compound, case, method, remark, result
"Ca,Mo-codoped polar orthorhombic ZrO2 (Pca2₁) with 6.25% Ca and 6.25% Mo on the cation sites", "cell and ions relaxed to zero stress, single Zr28Ca2Mo2O64 SQS cell, single-domain state, 1 along the long axis, 3 along P measured from the fluorite phase", DFT-LDA, not checked against measurements, elastic stiffness constant C11 362 GPa; elastic stiffness constant C22 366 GPa; elastic stiffness constant C33 349 GPa; elastic stiffness constant C23 125 GPa; elastic stiffness constant C13 117 GPa; elastic stiffness constant C12 147 GPa
"ZrO2:(La,H) in the polar Pca2₁ phase, 3.12% cation-site La and 1.56% anion-site H", "cell and ions relaxed to zero stress, single Zr31LaO63H SQS cell, single-domain state, 1 along the long axis, 3 along P measured from the fluorite phase", r2SCAN meta-GGA, not checked against measurements, elastic stiffness constant C11 338 GPa; elastic stiffness constant C22 376 GPa; elastic stiffness constant C33 368 GPa; elastic stiffness constant C23 125 GPa; elastic stiffness constant C13 100 GPa; elastic stiffness constant C12 132 GPa
"terbium-doped ZrO2 in the polar Pca2_1 phase, Tb on 18.8% of cation sites with compensating V_O on 4.69% of O sites", "cell and ions relaxed to zero stress, single Zr26Tb6O61 SQS cell, single-domain state, 1 along the long axis, 3 along P measured from the fluorite phase", HSE06 hybrid DFT, not checked against measurements; the polar phase is strongly distorted; a more distorted form of the stress-free polar phase is lower, elastic stiffness constant C11 296 GPa; elastic stiffness constant C22 372 GPa; elastic stiffness constant C33 372 GPa; elastic stiffness constant C23 127 GPa; elastic stiffness constant C13 91 GPa; elastic stiffness constant C12 118 GPa
wurtzite AlN co-doped with Be (4.17% of cation sites) and Ti (4.17% of cation sites), "zero stress, single Al44Be2Ti2N48 SQS, monodomain state", r²SCAN+rVV10, not checked against measurements, elastic stiffness constant C11 395 GPa; elastic stiffness constant C12 140 GPa; elastic stiffness constant C13 112 GPa; elastic stiffness constant C33 362 GPa; elastic stiffness constant C44 119 GPa
"Ce-doped o-ZrO2 (Pca2₁) at 12.5% of the cation sites, with the dopants layered in successive adjacent cation planes perpendicular to a", "cell and ions relaxed to zero stress, Zr28Ce4O64 cell, single-domain state, 1 along the long axis, 3 along P measured from the fluorite phase", r²SCAN+rVV10, not checked against measurements, elastic stiffness constant C11 349 GPa; elastic stiffness constant C22 366 GPa; elastic stiffness constant C33 345 GPa; elastic stiffness constant C23 120 GPa; elastic stiffness constant C13 108 GPa; elastic stiffness constant C12 145 GPa
Sc-doped wurtzite Zn0.67Mg0.33O with Sc on 8.33% of cation sites and charge-compensating vacancies on 4.17% of cation sites, "zero stress, single Zn26Mg16Sc4O48 SQS, monodomain state", DFT-LDA, not checked against measurements, elastic stiffness constant C11 193 GPa; elastic stiffness constant C12 120 GPa; elastic stiffness constant C13 108 GPa; elastic stiffness constant C33 108 GPa; elastic stiffness constant C44 40 GPa
wurtzite ZnS with Cd on 8.33% of the cation sites, "stress-free, one quasi-random Zn44Cd4S48 cell, single domain", DFT-LDA, not checked against measurements, elastic stiffness constant C11 132 GPa; elastic stiffness constant C12 65 GPa; elastic stiffness constant C13 51 GPa; elastic stiffness constant C33 157 GPa; elastic stiffness constant C44 29 GPa
wurtzite ZnO co-doped with Na (25% of cation sites) and In (25% of cation sites), "zero stress, single Zn24Na12In12O48 SQS, monodomain state", r2SCAN meta-GGA, not checked against measurements, elastic stiffness constant C11 128 GPa; elastic stiffness constant C12 84 GPa; elastic stiffness constant C13 70 GPa; elastic stiffness constant C33 61 GPa; elastic stiffness constant C44 28 GPa
polar orthorhombic (Pca21) Hf0.5Zr0.5O2 with Ge on 3.12% of the cation sites and Ce on 3.12% of the cation sites, "stress-free, one quasi-random Hf15Zr15GeCeO64 cell, single domain, axis 1 the long one and 3 along the polarization as counted from fluorite", HSE06 hybrid DFT, not checked against measurements, elastic stiffness constant C11 324 GPa; elastic stiffness constant C22 401 GPa; elastic stiffness constant C33 399 GPa; elastic stiffness constant C23 134 GPa; elastic stiffness constant C13 95 GPa; elastic stiffness constant C12 126 GPa
Y-doped wurtzite ZnO with Y on 4.17% of cation sites and charge-compensating vacancies on 2.08% of cation sites, "zero stress, single Zn45Y2O48 SQS, monodomain state", HSE06 hybrid DFT, not checked against measurements, elastic stiffness constant C11 197 GPa; elastic stiffness constant C12 112 GPa; elastic stiffness constant C13 97 GPa; elastic stiffness constant C33 205 GPa; elastic stiffness constant C44 42 GPa
"Sc,Mo-codoped polar orthorhombic Hf0.5Zr0.5O2 (Pca2₁) with 12.5% Sc and 6.25% Mo on the cation sites", "cell and ions relaxed to zero stress, single Hf13Zr13Sc4Mo2O64 SQS cell, single-domain state, 1 along the long axis, 3 along P measured from the fluorite phase", DFT (PBEsol), not checked against measurements, elastic stiffness constant C11 313 GPa; elastic stiffness constant C22 350 GPa; elastic stiffness constant C33 355 GPa; elastic stiffness constant C23 114 GPa; elastic stiffness constant C13 89 GPa; elastic stiffness constant C12 116 GPa
polar orthorhombic (Pca21) Hf0.75Zr0.25O2 with Ca on 3.12% of the cation sites and compensating vacancies on 1.56% of the O sites, "stress-free, one quasi-random Hf23Zr8CaO63 cell, single domain, axis 1 the long one and 3 along the polarization as counted from fluorite", DFT-LDA, not checked against measurements, elastic stiffness constant C11 405 GPa; elastic stiffness constant C22 396 GPa; elastic stiffness constant C33 388 GPa; elastic stiffness constant C23 136 GPa; elastic stiffness constant C13 135 GPa; elastic stiffness constant C12 167 GPa
wurtzite ZnO with 25% Cd on the cation sublattice, "(0001) thin film under 0% biaxial strain, one quasirandom Zn36Cd12O48 supercell, monodomain state", DFT (PBEsol), "not checked against measurements; the gap is narrow, which makes responses unsure", elastic stiffness constant C11 180 GPa; elastic stiffness constant C12 116 GPa; elastic stiffness constant C13 105 GPa; elastic stiffness constant C33 182 GPa; elastic stiffness constant C44 30 GPa
polar orthorhombic (Pca21) Hf0.75Zr0.25O2 with Mg on 3.12% of the cation sites and compensating vacancies on 1.56% of the O sites, "stress-free, one quasi-random Hf23Zr8MgO63 cell, single domain, axis 1 the long one and 3 along the polarization as counted from fluorite", r²SCAN+rVV10, not checked against measurements, elastic stiffness constant C11 384 GPa; elastic stiffness constant C22 397 GPa; elastic stiffness constant C33 396 GPa; elastic stiffness constant C23 130 GPa; elastic stiffness constant C13 115 GPa; elastic stiffness constant C12 149 GPa
polar orthorhombic (Pca21) Hf0.75Zr0.25O2 with Al on 6.25% of the cation sites and compensating vacancies on 1.56% of the O sites, "stress-free, one quasi-random Hf23Zr7Al2O63 cell, single domain, axis 1 the long one and 3 along the polarization as counted from fluorite", DFT-LDA, not checked against measurements, elastic stiffness constant C11 361 GPa; elastic stiffness constant C22 398 GPa; elastic stiffness constant C33 404 GPa; elastic stiffness constant C23 139 GPa; elastic stiffness constant C13 117 GPa; elastic stiffness constant C12 148 GPa
"Sc,V-codoped polar orthorhombic HfO2 (Pca2₁) with 9.38% Sc and 9.38% V on the cation sites", "cell and ions relaxed to zero stress, single Hf26Sc3V3O64 SQS cell, single-domain state, 1 along the long axis, 3 along P measured from the fluorite phase", DFT (PBEsol), not checked against measurements, elastic stiffness constant C11 265 GPa; elastic stiffness constant C22 334 GPa; elastic stiffness constant C33 333 GPa; elastic stiffness constant C23 108 GPa; elastic stiffness constant C13 57 GPa; elastic stiffness constant C12 95 GPa
Pca21-phase Hf0.5Zr0.5O2 doped with 6.25% Gd and 3.12% Ge (cation-site basis) and containing 1.56% compensating O vacancies (O-site basis), "cell and ions relaxed to zero stress, single Zr15Hf14Gd2GeO63 SQS cell, single-domain state, 1 along the long axis, 3 along P measured from the fluorite phase", DFT (PBEsol), not checked against measurements, elastic stiffness constant C11 312 GPa; elastic stiffness constant C22 370 GPa; elastic stiffness constant C33 367 GPa; elastic stiffness constant C23 125 GPa; elastic stiffness constant C13 103 GPa; elastic stiffness constant C12 131 GPa
"europium-doped ZrO2 in the polar Pca2_1 phase, Eu on 12.5% of cation sites with compensating V_O on 3.12% of O sites", "cell and ions relaxed to zero stress, single Zr28Eu4O62 SQS cell, single-domain state, 1 along the long axis, 3 along P measured from the fluorite phase", DFT-LDA, not checked against measurements; a more distorted form of the stress-free polar phase is lower, elastic stiffness constant C11 273 GPa; elastic stiffness constant C22 374 GPa; elastic stiffness constant C33 389 GPa; elastic stiffness constant C23 147 GPa; elastic stiffness constant C13 128 GPa; elastic stiffness constant C12 148 GPa
polar orthorhombic (Pca21) ZrO2 with Pr on 12.5% of the cation sites and compensating vacancies on 3.12% of the O sites, "stress-free, one quasi-random Zr28Pr4O62 cell, single domain, axis 1 the long one and 3 along the polarization as counted from fluorite", r2SCAN meta-GGA, not checked against measurements; the polar phase is strongly distorted, elastic stiffness constant C11 287 GPa; elastic stiffness constant C22 378 GPa; elastic stiffness constant C33 364 GPa; elastic stiffness constant C23 130 GPa; elastic stiffness constant C13 88 GPa; elastic stiffness constant C12 113 GPa
wurtzite GaN co-doped with Sr (8.33% of cation sites) and Zr (8.33% of cation sites), "zero stress, single Ga40Sr4Zr4N48 SQS, monodomain state", HSE06 hybrid DFT, not checked against measurements, elastic stiffness constant C11 289 GPa; elastic stiffness constant C12 127 GPa; elastic stiffness constant C13 103 GPa; elastic stiffness constant C33 294 GPa; elastic stiffness constant C44 79 GPa
polar orthorhombic (Pca21) Hf0.5Zr0.5O2 with N on 3.12% of the anion sites and compensating vacancies on 1.56% of the O sites, "(111) film at 0% biaxial strain, one quasi-random Hf16Zr16O61N2 cell, single domain, axis 1 the long one and 3 along the polarization as counted from fluorite", DFT (PBEsol), not checked against measurements, elastic stiffness constant C11 375 GPa; elastic stiffness constant C22 381 GPa; elastic stiffness constant C33 384 GPa; elastic stiffness constant C23 131 GPa; elastic stiffness constant C13 117 GPa; elastic stiffness constant C12 149 GPa
"magnesium-doped Hf0.75Zr0.25O2 in the polar Pca2_1 phase, Mg on 6.25% of cation sites with compensating V_O on 3.12% of O sites", "cell and ions relaxed to zero stress, single Hf23Zr7Mg2O62 SQS cell, single-domain state, 1 along the long axis, 3 along P measured from the fluorite phase", DFT-LDA, not checked against measurements, elastic stiffness constant C11 376 GPa; elastic stiffness constant C22 391 GPa; elastic stiffness constant C33 398 GPa; elastic stiffness constant C23 138 GPa; elastic stiffness constant C13 125 GPa; elastic stiffness constant C12 157 GPa
ZrO2 in the polar orthorhombic Pca2_1 structure with S substituted on 1.56% of the anion sites, "cell and ions relaxed to zero stress, Zr32O63S cell, single-domain state, 1 along the long axis, 3 along P measured from the fluorite phase", r²SCAN+rVV10, not checked against measurements, elastic stiffness constant C11 371 GPa; elastic stiffness constant C22 372 GPa; elastic stiffness constant C33 355 GPa; elastic stiffness constant C23 123 GPa; elastic stiffness constant C13 106 GPa; elastic stiffness constant C12 148 GPa